bare monoclinic ZrO2(-111), surface Zr atom (bonded to 6 O, and to N of the adsorbate; 1.1 Å below the adsorbate-free surface's top heavy atom) beside intact adsorbed HNMe2, coverage 0.75 per nm² by PBEsol ΔSCF on r2SCAN+rVV10 geometries (remark: its lab check passed, but had no case like this; its calibration, in a metal, may not carry over; less sure for a transition metal in a compound) → Zr 3d5/2 core ionization energy (relative to the vacuum level of the surface with no adsorbate, calibrated using one experimental peak) 186.51 eV